Calculated properties

When rhombohedral Ca₂CuB [R3m, No. 160] is calculated with SevenNet-l3i5 (machine-learned potential), the wavenumber of the lowest-lying optical phonon at the Brillouin zone centre (negative if imaginary) is 119.2 cm⁻¹.
When NaCa2SbO [P4/mmm] is calculated with SOGGA, the wavenumber of the lowest-lying optical phonon at the Brillouin zone centre (negative if imaginary) is 123.2 cm⁻¹.
We ran r2SCAN on tetragonal In₂Ga₃AlP₆ [P4̄m2, No. 115] and found that its wavenumber of the lowest-lying optical phonon at the Brillouin zone centre (negative if imaginary) is 56.97 cm⁻¹, its mean phonon thermal conductivity κ_ph at a temperature of 300 K is 35.00 W/mK, its κ_ph(300 K) perpendicular to the c axis is 40.41 W/mK, its lattice thermal conductivity parallel to c (300 K) is 24.19 W/mK and its lattice thermal conductivity (κ_xx + κ_yy + κ_zz)/3 at 300 K with one isotope per element is 35.96 W/mK.
We ran CHGNet 0.3.0 (machine-learned potential) on VS [Pnma] (-1% biaxial strain in the (001) plane) and found that its wavenumber of the lowest-lying optical phonon at the Brillouin zone centre (negative if imaginary) is 120.7 cm⁻¹.
We ran Stillinger-Weber (force field) on trigonal Cd₃Zn₃S₂Te₄ [P3m1, No. 156] (+1.12% shear strain between [1-100] and [0001]) and found that its wavenumber of the lowest-lying optical phonon at the Brillouin zone centre (negative if imaginary) is 30.51 cm⁻¹.
When tetragonal ZnIn₂ZrN₄ [I4̄, No. 82] (on the lattice of ZnSc2ZrN4) is calculated with r2SCAN, the wavenumber of the lowest-lying optical phonon at the Brillouin zone centre (negative if imaginary) is 129.7 cm⁻¹.
When Pb3SnS4 [C2/m] (-1.5% biaxial strain in the (001) plane) is calculated with r2SCAN (remark: doubtful: the smearing may have much effect on the result), the wavenumber of the lowest-lying optical phonon at the Brillouin zone centre (negative if imaginary) is -44.98 cm⁻¹.
When Ca2BiBr [R-3m] (+1% uniaxial strain along [0001]) is calculated with HSE06, the wavenumber of the lowest-lying optical phonon at the Brillouin zone centre (negative if imaginary) is 25.29 cm⁻¹.
We ran optB88-vdW on hexagonal HfPtGa [P6₃/mmc, No. 194] and found that its wavenumber of the lowest-lying optical phonon at the Brillouin zone centre (negative if imaginary) is 50.22 cm⁻¹.
When hexagonal Hf₂TlN [P6₃/mmc, No. 194] is calculated with r2SCAN, the wavenumber of the lowest-lying optical phonon at the Brillouin zone centre (negative if imaginary) is 41.54 cm⁻¹.
When trigonal Pd₂RhIn₃ [P3̄m1, No. 164] is calculated with r2SCAN, the wavenumber of the lowest-lying optical phonon at the Brillouin zone centre (negative if imaginary) is 72.39 cm⁻¹.
When trigonal Sn₂GeSe₃ [P3m1, No. 156] is calculated with MACE-MPA-0 (machine-learned potential) (remark: doubtful), the wavenumber of the lowest-lying optical phonon at the Brillouin zone centre (negative if imaginary) is 25.45 cm⁻¹.
When CaV2O6 [C2/m] (-4.5% biaxial strain in the (001) plane) is calculated with r2SCAN, the wavenumber of the lowest-lying optical phonon at the Brillouin zone centre (negative if imaginary) is 113.7 cm⁻¹, the mean high-frequency relative permittivity is 3.883 and the static refractive index n(0) averaged over directions is 1.971.
We ran PBEsol on tetragonal YScGe [P4/nmm, No. 129] and found that its wavenumber of the lowest-lying optical phonon at the Brillouin zone centre (negative if imaginary) is 92.22 cm⁻¹, its phonon-induced electrical resistivity parallel to the basal plane at 300 K is 78.72 μΩ-cm, its phonon-limited resistivity along the c axis at 300 K is 87.01 μΩ-cm, its λ is 0.343 and its 300 K electron mean free path is 2.657 nm.
When hexagonal TiWInC [P6₃mc, No. 186] is calculated with PBEsol, the wavenumber of the lowest-lying optical phonon at the Brillouin zone centre (negative if imaginary) is 61.59 cm⁻¹, the phonon-induced electrical resistivity parallel to the basal plane at 300 K is 19.70 μΩ-cm, the phonon-limited resistivity along the c axis at 300 K is 34.58 μΩ-cm, the λ is 0.296 and the 300 K electron mean free path is 7.284 nm.
When rhombohedral In₄GaAsBi₄ [R3m, No. 160] is calculated with r2SCAN (remark: metallic, and in good metals electrons carry most of the heat; the lattice part leaves out scattering by electrons, so may be too high), the wavenumber of the lowest-lying optical phonon at the Brillouin zone centre (negative if imaginary) is 20.28 cm⁻¹ and the κ_ph(300 K) perpendicular to the c axis is 3.945 W/mK.